Calculated properties

According to r2SCAN, the (001) surface of Pr9Ga4 (I4/m) (ending in Pr9Ga4 over Pr9Ga4) has an outward shift δz of outer Ga atoms with respect to mid-slab of -0.25 Å.